crystal, case, method, remark, cross section for momentum transfer at an energy of 100 eV [Å²], cross section for momentum transfer at an energy of 300 eV [Å²], cross section for momentum transfer at an energy of 1000 eV [Å²], cross section for momentum transfer at an energy of 3000 eV [Å²]
isolated system of one neutral gallium atom and one neutral lead atom, "lowest electronic state found, classical scattering, repulsive part of the potential, vs. center-of-mass energy", scalar-relativistic ωB97M-V, not checked against measurements, 4.86, 3.17, 1.80, 0.991